At the r2SCAN level, Tl$_{2}$ZrTa$_{2}$WO$_{11}$ (P-1, triclinic) shows a net moment of 0.0 μB per atom. According to r2SCAN, Chevrel-phase KMo$_{6}$S$_{8}$ has a volume of 20 Å³ per atom. At the HSE06 level, SrPb$_{4}$SeS$_{4}$ (I4/m, tetragonal) shows a calculated least direct gap of 1.65 eV. According to HSE06, Zn4H2SeBr4 (Cmc21) has a net moment of 0.0 μB per atom. According to HSE06, BeB$_{2}$ON$_{2}$ (Cmc2$_{1}$, orthorhombic) (temperature: 300, grain: 20) has a lattice thermal conductivity along c at 300 K by the Boltzmann equation in HSE06 of 204.90 W/(m K). At the r²SCAN+rVV10 level, NiPtS2Cl2 (R-3m) shows a bulk modulus of 39 GPa. At the r²SCAN+U level, Ni$_{2}$O$_{3}$ (C2/m, monoclinic) (temperature: 300) (remark: without scattering by spins) shows a lattice thermal conductivity in its best direction at 300 K by the Boltzmann equation in r2SCAN+U of 43.63 W/(m K), a mean lattice thermal conductivity with one isotope of each element at 300 K by the Boltzmann equation in r2SCAN+U of 25.80 W/(m K), a lattice thermal conductivity along a at 300 K by the Boltzmann equation in r2SCAN+U of 15.49 W/(m K), a lattice thermal conductivity along b at 300 K by the Boltzmann equation in r2SCAN+U of 43.63 W/(m K) and a lattice thermal conductivity along c at 300 K by the Boltzmann equation in r2SCAN+U of 11.60 W/(m K). According to r2SCAN, Lu$_{2}$In$_{2}$Te$_{3}$Se(0001) surface (R3m, rhombohedral) (remark: may be polar) has a surface energy of 0.4 J/m². According to r2SCAN, Ca$_{4}$TlSn$_{3}$ (P4/mmm, tetragonal) has a shear modulus of 12 GPa and a Young's modulus of 33 GPa. At the r²SCANh, of the electrons alone, at long wavelengths level, YTiTaO$_{6}$ (P-3, trigonal) shows a birefringence of 0.251 and a refractive index of 2.091. According to r2SCAN, Ba$_{2}$NbO$_{4}$ (I4/mmm, tetragonal) has an energy of formation of -3.0 eV per atom. According to r²SCAN+rVV10, NaNbTe₂ (P6₃/mmc) has a shear modulus of 33 GPa and a Young's modulus of 82 GPa. According to r2SCAN, the (10-1) surface of ZnGa5Al6Nb3O24 (Cm) has a surface energy of 1.1 J/m². According to HSE06, monoclinic NaN$_{3}$ has a calculated least direct gap of 5.87 eV. At the r²SCAN+rVV10 level, Cd$_{4}$AsPI$_{2}$ (Pc, monoclinic) shows a volume of 32 Å³ per atom. According to r²SCAN+U, TiTaO$_{4}$ (F222, orthorhombic) has a density of 6.43 g/cm³, an energy above competing phases of 58 meV/atom and a states at Fermi level of 0.10 per eV per atom. At the r2SCAN level, MgZn$_{7}$Te$_{8}$ (F-43m, cubic) shows an electronic permittivity by r2SCAN of 7.44. According to r²SCAN+rVV10, LiSrAl$_{2}$ (Cmcm, orthorhombic) has a density of 2.61 g/cm³, an energy above competing phases of 74 meV/atom, a cohesive energy of 2.94 eV/atom and a states at Fermi level of 0.33 per eV per atom. At the Boltzmann equation in r²SCAN level, Bi$_{7}$TaO$_{16}$ (P-1, triclinic) (temperature: 300) shows a mean lattice thermal conductivity in r2SCAN at 300 K of 3.28 W/(m K), a lattice thermal conductivity in its worst direction at 300 K by the Boltzmann equation in r2SCAN of 2.34 W/(m K), a ratio of the best direction's lattice thermal conductivity to the worst's at 300 K by the Boltzmann equation in r2SCAN of 1.80, a mean width of the phonons, as a share of their frequency, in r2SCAN at 300 K of 2.6 % and a share of the lattice thermal conductivity that is tunnelling between modes at 300 K by the Boltzmann equation in r2SCAN of 13.68 %. According to r²SCANh, Cs$_{2}$RbHf$_{3}$Ge$_{3}$SbO$_{16}$ (Cm, monoclinic) has a net moment of 0.0 μB per atom. According to r²SCAN+rVV10 with the gap of HSE06, with independent particles, Cd$_{2}$Sb$_{2}$O$_{4}$IBr (Pm, monoclinic) has a film's extinction coefficient k at 193 nm of 1.44 and a film's refractive index n at 193 nm of 2.54. According to r2SCAN, Pb5Bi4SnGeTe13 (P1) has a shear modulus of 19 GPa and a Young's modulus of 45 GPa. At the HSE06 level, Ag$_{2}$SiAs$_{2}$ (I-42d, tetragonal) shows a calculated band gap of 0.6 eV. At the r2SCAN level, Fe$_{3}$S (P4/nmm, tetragonal) (remark: the magnetic order is undecided) shows a largest atomic moment of 2.89 μB, a magnetisation of 1.60 T, a size of the spin polarisation at Fermi level of 6 % and a lead of parallel spins over the best other order of 2 meV per magnetic atom.